1. K8SnPbI12 (potassium tin lead iodide) (No. 10): PBE0 (remark: doubtful: it includes the strain energy of another functional's geometry) energy of mixing ΔE_mix (reference states: K4PbI6 and K4SnI6, both in space group Pbam) -0.092 meV/atom